{"formula": "SrErCuS3", "sg": "Cmcm", "case": "(011) surface, ending in Cu over S", "xc": "DFT-r2SCAN", "remark": "4f levels left out", "filled surface states above valence top [eV]": 0.67, "tensile surface stress averaged over directions [N/m]": 1.2}
{"formula": "(10-10) AlLa3MnS7 surface", "sg": "P6_3, #173", "case": "outermost layer S, subsurface S and La", "xc": "DFT-r2SCAN", "filled surface states above valence top [eV]": 0.27, "tensile surface stress averaged over directions [N/m]": 1.1}
{"formula": "monoclinic Gd2O3", "sg": "C2/m", "case": "(010) surface, ending in Gd2O3 over Gd2O3", "xc": "DFT-r2SCAN", "filled surface states above valence top [eV]": 0.32, "empty surface states below conduction bottom [eV]": 0.59, "tensile surface stress averaged over directions [N/m]": 0.3}
{"formula": "(01-1) C18H10N4O4Zn surface", "sg": "P-1, #2", "case": "outermost layer H (out of OH), subsurface H (out of ZnCH), C, C, H, half a plane of C, N, ZnC (out of ZnCH), C, O (out of OH) and N", "xc": "r2SCAN+rVV10", "filled surface states above valence top [eV]": 0.35, "empty surface states below conduction bottom [eV]": 0.31, "tensile surface stress averaged over directions [N/m]": 0.1}